DFT results

formula, symmetry, system, theory, volume [Å³ per atom]
monoclinic Ca2Sn4Se3S3, No. 13, "superlattice, 2/2 stacking", PET-MAD-S 1.6 (machine-learned potential), 25.9